Calculated properties

- BiSnRb in P63mc: PBEsol (remark: doubtful) static k value 22.1
- Al5As3Se3 in Pmm2, at 1 GPa: HSE06 (remark: doubtful) electron band mass 0.33 m₀
- Sc4Sb2PS in P4/mmm: mBEEF average volume per atom 22.0 Å3/atom
- PbRhSrBa in R3m: r²SCAN density of states within about 0.2 eV of the Fermi energy 1.013 states/eV per atom